{"compound": "orthorhombic AlBNP", "space_group": "Pmc2₁", "method": "PET-OMat-S+D3(BJ) (machine-learned potential)", "average volume per atom [Å3/atom]": 11.4}